First-principles data

Calculations on the (010) surface of MgCuInTe3 [Cm] (6.6 Å film) with PET-OMat-S (machine-learned potential) yield a surface energy of 0.31 J/m^2. With LAK, we obtain for the (100) facet of ordered BaS0.2Se0.8 [Immm] (9.2 Å thick film) (remark: doubtful: it includes the strain energy of another functional's geometry) a surface energy of 0.70 J/m^2. Calculations on the (001) facet of Ti6CO2 [Pnnm] (4.4 Å thick film) with MACE-MPA-0 (machine-learned potential) yield a surface energy of 1.74 J/m^2. With HISS, we obtain for the (110) facet of Sr2ZnPAs [Cmc21] (4.1 Å thick film) (remark: doubtful: it includes the strain energy of another functional's geometry) a surface energy of 0.68 J/m^2. With HISS, we obtain for the (11-20) facet of ScCuIn [P63/mmc] (4.5 Å thick film) (remark: doubtful: it includes the strain energy of another functional's geometry) a surface energy of 1.32 J/m^2. With SOGGA, we obtain for the (110) facet of HfRuFeGa [F-43m] (4.3 Å thick film) (remark: doubtful: it includes the strain energy of another functional's geometry) a surface energy of 2.23 J/m^2. Calculations on the (010) facet of Sc3AsTe2 [C2/c] (18.0 Å thick film) with DFT-PBEsol yield a surface energy of 1.23 J/m^2. With DFT-HSE06, we obtain for the (100) facet of In4GeS3 [I4/mmm] (13.9 Å thick film) (remark: doubtful: it includes the strain energy of another functional's geometry) a surface energy of 0.29 J/m^2. Calculations on the (010) facet of Pt5PdGe2Si [Amm2] (11.4 Å thick film) with PET-OMAD-S (machine-learned potential) yield a surface energy of 1.43 J/m^2. Calculations on the (001) surface of BaTeSe2 [C2/c] (3.6 Å film) with rVV10 (remark: doubtful: it includes the strain energy of another functional's geometry) yield a surface energy of 0.36 J/m^2. With DFT-PBEsol, we obtain for the (001) facet of MgCu4P2 [P42/mnm] (7.4 Å thick film) a surface energy of 1.07 J/m^2. With PET-OMat-S (machine-learned potential), we obtain for the (10-10) facet of MgY2Rh3 [P-3m1] (8.1 Å thick film) a surface energy of 1.39 J/m^2. With PET-OMAD-S (machine-learned potential), we obtain for the (10-10) facet of CuIn [P6/mmm] (15.3 Å thick film) a surface energy of 1.09 J/m^2. With DFT-r2SCAN, we obtain for the (010) facet of ordered Hf0.5Ti0.5N [Pmmn] (8.7 Å thick film) a surface energy of 1.64 J/m^2. Calculations on the (110) facet of PdNi2Al3 [P4/mmm] (10.3 Å thick film) with DFT-PBEsol yield a surface energy of 1.66 J/m^2. With DFT (LDA), we obtain for the (010) surface of Ga2AlP3 [Cc] (5.8 Å film) (remark: doubtful: it includes the strain energy of another functional's geometry) a surface energy of 1.13 J/m^2.